Calculated properties

α-gallium(III) nitride, Sc_Ga–V_N, charge +2, spin 1/2, about Cs symmetry, nucleus: Ga with 4 N at 1.92 to 1.98 Å, 6.35 Å from the atom with the most spin, mean of 2 alike by DD-PBE0 on HSE06 geometries → quadrupole coupling eQVzz/h of ⁶⁹Ga 13.3 MHz, net spin on the atom (in its Voronoi cell) 0.003 electrons
beta-gallia, C_O–Si_Ga, charge 0, spin 1/2, on the Ga site with 4 O at a mean 1.84 Å and the O site with 3 Ga at a mean 1.87 Å, about C1 symmetry, nucleus: Ga with 1 C at 1.94 Å and 5 O at 1.98 to 2.20 Å, 1.94 Å from the atom with the most spin by PBEsol on HSE06 geometries → quadrupole coupling eQVzz/h of ⁶⁹Ga -49.0 MHz, net spin on the atom (in its Voronoi cell) 0.004 electrons